alpha-quartz silicon(IV) oxide, complex formed by a N substitutional on O and the F interstitial, charge +1, spin 1/2, about C1 symmetry, nucleus: O with 2 Si at 1.59 to 1.63 Å, 2.64 Å from the atom with the most spin; HSE06; smallest-magnitude principal value of the ¹⁷O hyperfine tensor: -1.42 MHz; ¹⁷O principal hyperfine coupling constant (middle by magnitude): -1.60 MHz; largest-magnitude principal value of the ¹⁷O hyperfine tensor: -9.03 MHz; core-polarization contribution to the ¹⁷O isotropic hyperfine coupling constant: 1.71 MHz
baddeleyite-type hafnium(IV) oxide, C interstitial, charge -1, spin 1/2, about C1 symmetry, nucleus: O with 1 C at 1.43 Å and 3 Hf at 2.10 to 2.28 Å, 1.43 Å from the atom with the most spin; HSE06 (remark: this charge is never the stable one); smallest-magnitude principal value of the ¹⁷O hyperfine tensor: 7.79 MHz; ¹⁷O principal hyperfine coupling constant (middle by magnitude): 9.04 MHz; largest-magnitude principal value of the ¹⁷O hyperfine tensor: -64.8 MHz; core-polarization contribution to the ¹⁷O isotropic hyperfine coupling constant: 20.0 MHz